compound	symmetry	system	theory	remark	harmonic mean of the directional hole effective masses [mₑ]
F6In2Si	Fm-3m, cubic	-	SCAN	doubtful	2.110
protoenstatite (magnesium metasilicate)	-	(001) in-plane biaxial strain of -1.2%	LDA	doubtful	2.646
HfO8Si2Sn	I-4, tetragonal	-	LAK	doubtful	1.681
In2GaAlSb4	Pmm2	-	revTPSS	doubtful: the gap is so narrow that the bands may be inverted	0.056
GeLi8O8Pb	Amm2, orthorhombic	-	LDA	doubtful	1.329
AgBiCl4	-	sheet, +4% uniaxial strain along a shortest lattice vector	PBEsol	doubtful	1.341
α-Bi2O5Se	-	-	r2SCAN+D4	-	1.859
Rb2FBr	P4/mbm	+1% uniaxial strain along [100]	PBE	doubtful	1.126